First-principles data

SrHgSn in F-43m, (331) surface by r2SCAN+rVV10 => γ_surf 0.8 J/m^2
Cr-Au-Al compound CrAuAl2 in #6 by r2SCAN => formation enthalpy -0.2 eV per atom
Li7O3 (lithium oxide) in #164 by r2SCAN => net magnetization 0.0 Bohr magnetons per atom
Ba2TaO5 (barium tantalum oxide) in #1 by r2SCAN => formation enthalpy -3.0 eV per atom
Pr4Co3O10 (praseodymium cobalt oxide) in #14 by r2SCAN+U => crystallographic density D_x 7.14 g/cm³, energy above the convex hull of competing phases 7 meV/atom, electronic DOS g(E_F) 0.11 per eV per atom
CALYO in #107 by r2SCAN => bulk modulus K 180 GPa
LiYbAlF6 (lithium ytterbium aluminum fluoride) in #163 by r2SCAN => net magnetization 0.0 Bohr magnetons per atom
AgFe2SnC2O4F12 in C2/m by r2SCAN+rVV10 => average volume per atom 14 Å³ per atom
Ba-Co-Pd compound BaCoPd4 in #187, (11-22) facet by PBEsol => γ_surf 1.4 J/m^2
ThMo2Tc3O14 (thorium molybdenum technetium oxide) in #166 by r2SCAN+U => formation enthalpy -2.1 eV per atom
Ti3MoC4 (titanium molybdenum carbide) in #166 by r2SCAN => G-modulus 209 GPa, tensile modulus 504 GPa
Ni6FeO7 (nickel iron oxide) in #194 by r2SCAN+U => net magnetization 0.0 Bohr magnetons per atom
RhSbS3 in Pnma by r2SCAN => formation enthalpy -0.5 eV per atom
ordered Cd0.5Zn0.5O in #115 by HSE06 => calculated minimum direct energy gap 1.45 eV
KBiSe2 (potassium bismuth selenide) in #194 by r2SCAN+rVV10 => crystallographic density D_x 5.61 g/cm³, cohesive energy of the solid 3.14 eV per atom
CsCuFe2Se4 (cesium copper iron selenide) in #37 by r2SCAN => largest site-resolved magnetic moment 3.40 μ_B, saturation magnetisation μ_0M_s 0.00 T, energetic preference for ferromagnetism over the lowest-lying alternative ordering -343 meV per magnetic atom